Calculated properties

[PBEsol] Al2Fe6Ga3In (space group Cm): mean distance from the Fe site to its 12 nearest neighbours = 2.621 Å